Simulation summary

SnCdSe2 [P4/mmm], +2.4% uniaxial strain along [001], other dimensions held
functional: MS2
energy relative to the unstrained cell: 4.849 meV/atom
uniaxial stress, positive in tension: 2.648 GPa

NbSi7C8 [No. 156]
functional: SevenNet-0 (machine-learned potential)
elastic constant C44: 85.86 GPa
Poisson's ratio (Hill average): 0.280
longitudinal speed of sound in a polycrystal: 9.718 km/s
transverse speed of sound in a polycrystal: 5.375 km/s
elastic Debye temperature: 803.5 K